Simulation summary

rev-vdW-DF2 gives the band of the antisymmetric deformation of CH3 bonded to N (8 modes per cell) at the reacting site after the step Si-H* + HfCp(NMe2)3 → Si-Hf(C5H5)(NMe2)2* + HNMe2 on Si(100)-(2×1), with one H on each dimer atom (1.2 nm² cell) (remark: not checked against measurements; the product may have lower forms) an infrared intensity I$_⊥$ (per cell, field perpendicular to the surface plane) of 5.0 km/mol.

rev-vdW-DF2 gives the band of the O-H stretch of hydrogen-bonded OH bonded to two Hf (one mode per cell) at the reacting site after the step O-H* + HfBr4 → O-HfBr3* + HBr on hydroxylated m-HfO$_2$($\bar{1}$11) with 2.3 terminal and 2.3 bridging OH groups per nm² (cell area 1.3 nm²) (remark: not checked against measurements; the product may have lower forms) an infrared intensity I$_⊥$ (per cell, field perpendicular to the surface plane) of 23 km/mol.